Simulation summary

Compound	Case	Theory	Remark	Result
In-Zn-O in the amorphous phase (In:Zn at. ratio 1:5)	Zn atom (bonded to 4 O at 1.93 to 2.06 Å) (the lower in coupling of 2 such), non-defective cell, melt-quench realization 4	LAK on r²SCAN geometries	such values missed their lab check; a learned potential made the glass	nuclear quadrupole coupling constant C_Q of ⁶⁷Zn 17.1 MHz
H-covered InN(000-1)	reaction Ga(C2H5)3(g) + H* → Ga(C2H5)2* + C2H6(g) (exchange with a surface group; the molecule's C atom bonds to the surface group's H atom, and the rest of the molecule stays on the surface) at a surface N atom, H on three top atoms in four, 1.30 nm² cell	ωB97M-V//r²SCAN+rVV10	not checked against measurements	activation energy from the adsorbed state 1.69 eV; apparent barrier referenced to separated reactants -0.41 eV; ΔE‡_rev (adsorbed products) 0.84 eV